First-principles data

formula & symmetry & method & E$_{form}$ [eV/atom] \\
\hline
monoclinic TaTiCoRu$_5$ & Pm & PBEsol & -0.16 \\